{"formula": "CuSbTe (201) surface", "sg": "Pnma, No. 62", "xc": "r2SCAN", "E_vac − EF [eV]": 4.5}